PBEsol run on LiMg2Ag (space group Fm-3m), +0.75% uniaxial strain along [111] finished: electronic DOS in a window of about ±0.2 eV centered on the Fermi energy = 0.334 states/eV per atom, average Fermi velocity = 10.49 10⁵ m/s, strain energy Es = 0.268 meV/atom, uniaxial stress (+ tensile, − compressive) = 0.660 GPa